1. BaPd2As2 (#123): GGA-PBEsol lowest optical phonon at the zone centre (negative if imaginary) 80.90 cm⁻¹
2. 1T-HfS2 (P-3m1): DFT-LDA lowest optical phonon at the zone centre (negative if imaginary) 155.1 cm⁻¹
3. Al3P3As8 (#174): PET-OMat-S (machine-learned potential) lowest optical phonon at the zone centre (negative if imaginary) -122.2 cm⁻¹
4. Zn2SnS3 (#164): PET-OMat-S (machine-learned potential) lowest optical phonon at the zone centre (negative if imaginary) -88.75 cm⁻¹
5. Ge2Si (#12), external pressure of 8 GPa: GGA-PBE lowest optical phonon at the zone centre (negative if imaginary) 75.81 cm⁻¹
6. NaSi2N3 (Cmc21), -2.4% uniaxial strain along [010]: GGA-PBEsol lowest optical phonon at the zone centre (negative if imaginary) 203.4 cm⁻¹, mean electronic relative permittivity 4.197, long-wavelength refractive index (mean over directions) 2.049
7. CdZrCSe (#156): SevenNet-l3i5 (machine-learned potential) lowest optical phonon at the zone centre (negative if imaginary) 69.30 cm⁻¹
8. Al3AsSb2 (#156), +3% [0001]/[1-100] shear strain: GGA-PBEsol lowest optical phonon at the zone centre (negative if imaginary) 43.67 cm⁻¹
9. SnGeSi4N8 (#6): GFN1-xTB (tight binding) lowest optical phonon at the zone centre (negative if imaginary) 82.31 cm⁻¹
10. AgAu2 (#71): GGA-PBEsol lowest optical phonon at the zone centre (negative if imaginary) 69.64 cm⁻¹
11. RhNiAl2 (#123), uniaxial strain ε = +1.2% along [001]: GGA-PBE lowest optical phonon at the zone centre (negative if imaginary) 143.0 cm⁻¹
12. strontium nitride bromide (#166), at the lattice parameters of Sr2NCl: GGA-PBE lowest optical phonon at the zone centre (negative if imaginary) 91.63 cm⁻¹, mean electronic relative permittivity 5.098, long-wavelength refractive index (mean over directions) 2.258